Compound	Symmetry	Method	Remark	Energy of formation [eV/atom]
tetragonal Ti4NbCo	P4/mmm	MACE-MPA-0 (machine-learned potential)	doubtful: it relaxed to a cell whose proportions differ from the given one's by over 8%	-0.10